Pt on Si's site in 4H-SiC (P63mc) (4H polytype, charge 0, spin 1, on the hexagonal site of Si, about Cs symmetry, nucleus: Si with 4 C at 1.85 to 1.89 Å, 3.13 Å from the atom with the most spin, mean of 2 alike) was studied in hybrid DFT (HSE06) (remark: the ground state is unsure; the isotropic part lacks core polarization), where its eigenvalue of A(²⁹Si) closest to zero equals -8.03 MHz, its ²⁹Si hyperfine parameter A2 (principal values ordered by magnitude) equals -8.29 MHz and its ²⁹Si HF tensor principal value Aii (largest in magnitude) equals -10.3 MHz.